Formula & System & Method & Remark & Result \\
\hline
bare Re(0001) & ordered monolayer of the carboxylic acid C11H5F17O2 (R-COOH → RCOO* + ½ H2, R = 1H,1H,2H,2H-perfluorodecyl), 2.54 molecules per nm², 1 per cell & r²SCAN+rVV10 on rev-vdW-DF2 geometries & this kind of calculation missed its lab check; such changes were mostly too negative & work-function modification Δϕ due to the coating 0.03 eV \\
clean aluminum (111) surface & ordered monolayer of the alcohol C18H38O (R-OH → RO* + ½ H2, R = octadecyl), packing density 3.63 molecules/nm², 1 per supercell & rev-vdW-DF2 & this kind of calculation missed its lab check; such changes were mostly too negative; a thicker slab binds a little more weakly & work-function modification Δϕ due to the coating -1.45 eV \\
OH-terminated 4H-SiC(0001), one OH per outermost Si atom & ordered monolayer of the aminosilane C16H21NSi (O-H* + R-SiMe2(NMe2) → O-SiMe2R* + HNMe2, R = biphenyl-4-yl), packing density 2.44 molecules/nm², 1 per supercell & rev-vdW-DF2 & this kind of calculation missed its lab check; on the hexagonally stacked one of this polytype's two terraces; such changes were mostly too negative; the uncoated slab has two close forms, which differ in work function & work function shift relative to the uncoated surface, from the vacuum potential step in the absence of band bending -0.07 eV \\
bare tetragonal SrTiO3(001), TiO2-ended & ordered monolayer of the thiol C6H6S (R-SH → RS* + H*, R = phenyl, H* on a surface anion), packing density 4.95 molecules/nm², 3 per supercell & optB88-vdW on rev-vdW-DF2 geometries & this kind of calculation missed its lab check; such changes were mostly too negative; not every molecule is bonded to the surface; protons moved, so the layer isn't quite the equation's product & work function shift relative to the uncoated surface, from the vacuum potential step in the absence of band bending 0.39 eV \\